Simulation summary

Compound  Symmetry  System  Theory  Density of states within about 0.4 eV of the Fermi level [states/eV per atom]
B2 In3 Rh6 Sn2  P-62m  neutral Sn on the In site (SnIn), calculated in a cell of 26 atoms  HISS  0.239